We ran r²SCAN+rVV10 on Cs2LaBr5 (cesium lanthanum bromide) in P21/m, no. 11 and found that its magnetic moment is 0.00 μB/atom.
When K2SrWO5 in P4/nmm is calculated with r2SCAN meta-GGA, the magnetic moment is 0.00 μB/atom.
When NaCl-type KI is calculated with r2SCAN meta-GGA, the magnetic moment is 0.00 μB/atom.
We ran r²SCAN+rVV10 on TlInCl2 (thallium indium chloride) in P21, no. 4 and found that its magnetic moment is 0.00 μB/atom.
When ZnB2C8N8 in P-3m1, no. 164 is calculated with r²SCAN+rVV10, the magnetic moment is 0.00 μB/atom.
When RbNaH2S2 in I4/m, no. 87 is calculated with HSE06 hybrid DFT, the magnetic moment is 0.00 μB/atom.
We ran r2SCAN meta-GGA on Ni2HfTe2 (nickel hafnium telluride) in R-3m, no. 166 and found that its magnetic moment is 0.00 μB/atom.
When KCuH2 (potassium copper hydride) in Immm, no. 71 is calculated with r2SCAN meta-GGA, the magnetic moment is 0.00 μB/atom.
We ran r2SCAN meta-GGA on LiZn2InSe4 (lithium zinc indium selenide) in P-42m, no. 111 and found that its magnetic moment is 0.00 μB/atom.
When CsTl4I5 (cesium thallium iodide) in R-3m, no. 166 is calculated with DFT (PBE), the magnetic moment is 0.00 μB/atom.
We ran r²SCAN+rVV10 on dolomite-type BaTi(BO3)2 in R-3, no. 148 and found that its magnetic moment is 0.00 μB/atom.
We ran r2SCAN meta-GGA on Al3BP4O16 in I-4, no. 82 and found that its magnetic moment is 0.00 μB/atom.
We ran r²SCAN+rVV10 on Li2CuN (lithium copper nitride) in P63/mmc, no. 194 and found that its magnetic moment is 0.00 μB/atom.
We ran r2SCAN meta-GGA on Cs2RbBiF6 (cesium rubidium bismuth fluoride) in R3, no. 146 and found that its magnetic moment is 0.00 μB/atom.
We ran DFT (PBE) on kuramite Cu3SnS4 and found that its magnetic moment is 0.00 μB/atom.
When CsTaB2O6 in Pmn21, no. 31 is calculated with r2SCAN meta-GGA, the magnetic moment is 0.00 μB/atom.